Task: estimate the r2SCAN-D4//ωB97X-D3(BJ) result for the gas-phase reaction SiCl3(CH2CH2CH3) + Si(NH2)3 → SiCl2(CH2CH2CH3) + SiCl(NH2)3 (second reactant: a molecular model of a K centre, which is a threefold Si with an unpaired electron; surface modeled: silicon nitride) (remark: not checked against measurements).
Answer: ΔHr(T = 298 K) -30.0 kJ mol⁻¹